rutile TiO2(1 0 0) (P42/mnm), 13.9 Å thin film / Buckingham (force field) / surface energy per unit area: 2.10 J m⁻² [experiment: TiO2 (rutile, P42/mnm): mean surface energy 2.2 J/m² (calorimetry)]
GdScO3(0 0 1) (Pnma), 10.9 Å thin film / rigid-ion Morse (force field) / surface energy per unit area: 1.45 J m⁻²
L12 Ag3Au (Pm-3m), (111) surface, 4.7 Å film / PBEsol / surface energy per unit area: 0.99 J m⁻²
GaBP2(11-20) (R3m), 7.0 Å thin film / MACE-MPA-0+D3(BJ) (machine-learned potential) / surface energy per unit area: 0.76 J m⁻²
SrCl2(1 0 0) (Pnnm), 16.5 Å thin film / r²SCAN / surface energy per unit area: 0.29 J m⁻²
zinc-blende AlAs (F-43m), (110) surface, 10.1 Å film / rSCAN (remark: doubtful: it includes the strain energy of another functional's geometry) / surface energy per unit area: 0.85 J m⁻²
AgInTe2 (I-42d), (110) surface, 9.1 Å film / PBE / surface energy per unit area: 0.23 J m⁻²
TaNbC2(11-20) (P-6m2), 5.5 Å thin film / PET-OMat-S (machine-learned potential) / surface energy per unit area: 1.86 J m⁻²
TiN(0 0 1), 16.8 Å thin film / r²SCAN (remark: doubtful: it includes the strain energy of another functional's geometry) / surface energy per unit area: 1.44 J m⁻²
B2 YRh(1 1 0), 12.0 Å thin film / MACE-MPA-0 (machine-learned potential) / surface energy per unit area: 1.13 J m⁻²
TiP-type ZrAs(11-20), 3.8 Å thin film / PBEsol / surface energy per unit area: 1.29 J m⁻²
B20 MnSi(0 0 1) (P213), 4.5 Å thin film / PBEsol (remark: doubtful: it includes the strain energy of another functional's geometry) / surface energy per unit area: 2.38 J m⁻²
Hg2STe(11-20) (R3m), 8.8 Å thin film / PET-MAD-S 1.6 (machine-learned potential) / surface energy per unit area: 0.13 J m⁻²
perovskite BaZrS3(1 0 0), 7.1 Å thin film / PBEsol / surface energy per unit area: 0.55 J m⁻²
Pt2Mo-type VNi2(0 0 1), 15.0 Å thin film / r²SCAN (remark: doubtful: it includes the strain energy of another functional's geometry) / surface energy per unit area: 2.97 J m⁻²
Ru(10-10), 11.6 Å thin film / PW91 (remark: doubtful: it includes the strain energy of another functional's geometry) / surface energy per unit area: 3.07 J m⁻²
Ta2V (Fmmm), (001) surface, 19.9 Å film / PBE (remark: doubtful: it includes the strain energy of another functional's geometry) / surface energy per unit area: 2.21 J m⁻²
InAlO3(10-10) (P63/mmc), 8.5 Å thin film / PET-MAD-S 1.6+D3(BJ) (machine-learned potential) / surface energy per unit area: 1.35 J m⁻²
CaAgZn(0 0 1) (C2/m), 10.6 Å thin film / PET-OMat-S (machine-learned potential) / surface energy per unit area: 0.52 J m⁻²
LiGaO2 (I41/amd), (001) surface, 6.4 Å film / LDA (remark: doubtful: it includes the strain energy of another functional's geometry) / surface energy per unit area: 1.39 J m⁻²
AuCu(11-20) (P-6m2), 8.6 Å thin film / PBE / surface energy per unit area: 0.97 J m⁻²
In2CN(11-20) (R-3m), 6.7 Å thin film / PBE / surface energy per unit area: 1.19 J m⁻²
Hf2TiN3 (I4/mmm), (110) surface, 4.5 Å film / SevenNet-0 (machine-learned potential) / surface energy per unit area: 1.34 J m⁻²
CaF2 (Fm-3m), (111) surface, 15.9 Å film / PBE / surface energy per unit area: 0.37 J m⁻² [experiment: surface energy 0.45 J/m² (single crystal, (111) face, low temperature, cleavage)]